When In1 K1 O2 (space group R$\bar{3}$m) is calculated with NEVPT2, the E(⁴T_2) of Cr³⁺ is 1.88 eV and the position of the Cr³⁺ ⁴T_1(⁴F) absorption band is 2.86 eV.
We ran NEVPT2 on CrVO4-type InPO$_4$ (space group Cmcm) and found that its E(⁴T_2) of Cr³⁺ is 1.66 eV and its position of the Cr³⁺ ⁴T_1(⁴F) absorption band is 2.71 eV.